Simulation summary

Compound & Symmetry & Method & Enthalpy of formation [eV per atom] \\
\hline
CaIrN & P4/mmm, tetragonal & r2SCAN+rVV10 & -0.76 \\
H$_{4}$LaSr & P4/mmm, tetragonal & r2SCAN & -0.67 \\
AuBaClTe & P4/nmm, tetragonal & r2SCAN+rVV10 & -1.60 \\
Li2UCl6 & P-31m & r2SCAN & -2.11 \\